DFT results

Within DFT (r2SCAN), the Mg_Si substitutional defect at the (110) twin boundary of MnP-type NiSi (solute coverage 2.94 atoms/nm²) is found to have a smallest distance between an magnesium atom and any nickel atom of 2.47 Å, a smallest distance between an magnesium atom and any silicon atom of 2.56 Å, a Mg solute Bader net charge of 1.60 e and an expansion normal to the boundary relative to the clean boundary of 0.04 Å.
Within DFT (r2SCAN), Mg substituting for Al at the Σ3 (112)[1-10] symmetric tilt grain boundary in CsCl-type NiAl (solute coverage 4.98 atoms/nm²) is found to have a smallest distance between an magnesium atom and any nickel atom of 2.46 Å, a smallest distance between an magnesium atom and any aluminum atom of 2.64 Å, a Mg solute Bader net charge of 1.59 e and an expansion normal to the boundary relative to the clean boundary of 0.08 Å.